Computed values

Crystal; Space group; System; experiment; Method; Remark; Result
Co12Mo2TaW; P-6m2; under biaxial strain of +2% in the (0001) plane; -; r2SCAN; -; magnetic moment 0.3 μB/atom
Cd2Hg5S4Se3; R3m; -; -; Stillinger-Weber (force field); -; frequency of the lowest Γ-point optical mode (negative values denote imaginary frequencies) 23.29 cm-1
AlB5N6; P3m1; -3.6% biaxial strain in the (10-10) plane; -; PET-MAD-S 1.6 (machine-learned potential); -; volume 6 A^3/atom
AlLaSeTe; Pm; -0.75% uniaxial deformation along [010]; -; PBEsol; doubtful: the gap is so narrow that the bands may be inverted; me* 0.39 mₑ
Ag3CuSe2; R-3m; -; -; HSE06; -; calculated band gap Eg 2.3 eV
Ti4SiC5; R3m; -; -; GFN1-xTB (tight binding); doubtful: it relaxed to a cell whose proportions differ from the given one's by over 8%; volume 11 A^3/atom
CsS2Yb; P63/mmc; -; -; MACE-MPA-0 (machine-learned potential); -; ΔEf -1.3 eV per atom
CTe2; Pa-3; -; -; rev-vdW-DF2; doubtful: two programs disagree under rev-vdW-DF2; volume 35 A^3/atom
PtCo2Ni2Si10; R3m; at 3 GPa; -; PBEsol; -; density of electronic states g(E) within roughly 0.4 eV on either side of the Fermi level 0.219 states/eV per atom
Cu2HfSe3TeZn; Cm; -; -; PBEsol; -; hole conductivity effective mass (directional harmonic mean) 0.203 mₑ
AuGeRhS4; Imma; -; -; HSE06; -; calculated band gap Eg 1.4 eV
Cd4MnS4Se; I-4; alternating spin-up and spin-down (110) planes; -; PBEsol; -; magnetic moment 0.0 μB/atom
RuSi; Pmmn; -; RuSi (phase not stated): formation enthalpy = -67 kJ/mol, or -0.347 eV/atom (298 K); vdW-DF-cx; doubtful: it includes the strain energy of another functional's geometry; ΔEf -0.5 eV per atom
Bi3Ga2In3P2; R3m; -; -; PET-OMat-S (machine-learned potential); -; "Voigt–Reuss–Hill shear modulus 14.37 GPa; E_VRH 38.25 GPa; C11 54.22 GPa; C12 26.09 GPa; C13 27.87 GPa; C33 69.50 GPa"
Cs2LiVI6; P-3m1; -; -; HSE06; -; maximum local spin moment 1.989 μB
N3Sc2Sn; P-3m1; -; -; LAK; -; calculated band gap Eg 0.0 eV